Simulation summary

Formula & Symmetry & System & Method & Surface energy [J m⁻²] \\
\hline
lanthanum scandium gallium oxide (La8Sc7GaO24) & P-1, No. 2 & (021) slab & DFT-r2SCAN & 1.24 \\
AlB2-type scandium diboride & - & (0001) slab & DFT-r2SCAN & 3.44 \\
Zr2Ni3 intermetallic & Fdd2, No. 43 & (110) slab, spin-restricted & DFT-r2SCAN & 2.14 \\
CuAl7Ti8N16 & P-1 & (10-3) surface & DFT-r2SCAN & 1.39 \\